DFT results

| Crystal | Space group | System | Theory | Remark | Surface energy [J/m²] |
|---|---|---|---|---|---|
| Hf2Ru | P4/mmm | (110) surface, 9.1 Å film | vdW-DF3-opt1 | doubtful: it includes the strain energy of another functional's geometry | 2.10 |
| (001) Sr2Ag surface | #12 | 7.5 Å thin film | r2SCAN | - | 0.49 |
| (110) CoPt2Ni4 surface | #12 | 10.0 Å thin film | HISS | doubtful: it includes the strain energy of another functional's geometry | 1.83 |
| (010) Ti2WCu4Al surface | #11 | 5.0 Å thin film | r2SCAN | - | 2.08 |
| dilead trioxide (Pb2O3) | #148 | (11-20) slab, 11.5 Å thin film | optPBE-vdW | doubtful: it includes the strain energy of another functional's geometry | 0.66 |
| (101) V5Cr4Zn surface | #123 | 8.6 Å thin film | MACE-MPA-0 (machine-learned potential) | - | 2.86 |
| (010) BeZn2S3 surface | #44 | 11.0 Å thin film | LDA | doubtful: it includes the strain energy of another functional's geometry | 0.68 |
| (11-20) InSiO3 surface | #162 | 4.8 Å thin film | r2SCAN | - | 0.90 |
| (100) BaRuP surface | #129 | 6.0 Å thin film | HSE06 | doubtful: it includes the strain energy of another functional's geometry | 1.04 |
| Ta6Mo | I4/mmm | (001) surface, 11.5 Å film | SevenNet-l3i5 (machine-learned potential) | - | 2.35 |
| (100) BiInSe3 surface | #62 | 9.8 Å thin film | PET-MAD-S 1.6 (machine-learned potential) | - | 0.33 |
| MgPbS2 | R-3m | (11-20) surface, 5.8 Å film | N12 | doubtful: it includes the strain energy of another functional's geometry | 0.62 |
| (11-20) ordered Mg0.5Hg0.5I surface | #166 | 10.2 Å thin film | optPBE-vdW | doubtful: it includes the strain energy of another functional's geometry | 0.19 |
| (001) BaAgSi surface | #198 | 10.2 Å thin film | PBEsol | - | 0.83 |
| elemental manganese (Mn) | #194 | (0001) slab, 9.9 Å thin film | MEAM (force field) | - | 1.33 |
| Au5Zn4Ge | P4/mmm | (101) surface, 12.5 Å film | PBEsol | - | 1.09 |
| (11-20) WMo2AlN4 surface | #156 | 5.9 Å thin film | rev-vdW-DF2 | doubtful: it includes the strain energy of another functional's geometry | 1.61 |
| LiTaCoAl | F-43m | (110) surface, 8.3 Å film | HISS | doubtful: it includes the strain energy of another functional's geometry | 2.53 |
| (11-20) CdInPS surface | #160 | 8.3 Å thin film | AM05 | - | 0.50 |
| (11-20) TiTaCN surface | #160 | 6.1 Å thin film | SevenNet-l3i5 (machine-learned potential) | - | 2.47 |
| (110) IrCuO4 surface | #109 | 6.6 Å thin film | MACE-MPA-0 (machine-learned potential) | - | 0.81 |
| (100) Ni2ZrGe2 surface | #139 | 5.7 Å thin film | HSE06 | doubtful: it includes the strain energy of another functional's geometry | 2.05 |
| (010) GaAlNSb surface | #9 | 3.7 Å thin film | LDA | doubtful: it includes the strain energy of another functional's geometry | 0.45 |
| U2PN2 | P-3m1 | (11-20) surface, 7.5 Å film | PBEsol | - | 1.76 |
| YMn4Si2 | Cmmm | (100) surface, 9.6 Å film | LDA | doubtful: it includes the strain energy of another functional's geometry | 2.81 |
| NbGe2 | P6422 | (0001) surface, 13.5 Å film | r2SCAN | - | 1.87 |
| (100) K2HOBr surface | #11 | 6.3 Å thin film | SCAN | doubtful: it includes the strain energy of another functional's geometry | 0.23 |
| InB3N4 | P3m1 | (11-20) surface, 4.1 Å film | PBEsol | - | 0.35 |
| (100) BaBF5 surface | #31 | 5.0 Å thin film | PET-MAD-S 1.6 (machine-learned potential) | - | 0.32 |
| (10-10) Y4Ag2ZnAl surface | #166 | 4.4 Å thin film | HISS | doubtful: it includes the strain energy of another functional's geometry | 1.24 |
| (010) Cr3Pd7 surface | #12 | 7.7 Å thin film | r2SCAN | not the ground state | 1.70 |
| (110) Zr2VN2 surface | #12 | 8.2 Å thin film | PBEsol | - | 2.82 |